Simulation summary

DFT (PBEsol) gives a (001) slab of tetragonal LaPd$_4$Sn$_2$ intermetallic (space group P4$_2$/mnm) (film thickness 8.5 Å) an average DOS within approximately ±0.2 eV of the Fermi level of 0.675 states/eV per atom.

DFT (LDA) predicts that rhombohedral VCu$_3$S$_3$Te (space group R3m) has a calculated width of the largest electronic gap close to E$_F$ of 0.737 eV and a calculated energy gap between occupied and unoccupied states of 0.737 eV.